Computed values

Compound, Space group, System, Method, Result, measured
V2AgO6, No. 2, under 8 GPa, PET-OMat-S (machine-learned potential), atomic volume 11.3 Å³/atom, -
CS14, No. 166, -, HSE06+D3, unit-cell edge length a 11.05 Å; cell parameter along the c axis 11.88 Å; ρ_calc 1.829 g/cm³; mean nearest-neighbour distance 1.939 Å; smallest first-neighbour distance of carbon 1.542 Å; d_max from C to its first coordination shell 1.542 Å, "a = 10.668, c = 11.551 Å (rhombohedral, single crystal, X-ray diffraction)"
Co2Rh3Pt2, No. 12, -, DFT-HSE06, E_form -0.26 eV/atom, -
YbScRh2Te2, P-4m2, "+1% biaxial strain in the (001) plane, other dimensions held", DFT-r2SCAN, mean nearest-neighbour distance 2.753 Å; smallest first-neighbour distance of rhodium 2.702 Å; d_max from Rh to its first coordination shell 2.856 Å, -